* (110) MnAl4 surface (space group I4/m), slab thickness = 13.2 Å: DFT (LDA) WF 4.34 eV
* (010) ordered Ta0.5Nb0.5Mo surface (space group Cmm2), slab thickness = 6.9 Å: DFT (PBEsol) WF 4.75 eV
* (10-10) LaRhGa surface (space group P-62m), slab thickness = 12.3 Å: hybrid DFT (HSE06) WF 2.50 eV
* (110) Ta5WRu4 surface (space group P4/mmm), slab thickness = 4.5 Å: DFT (PBEsol) WF 4.52 eV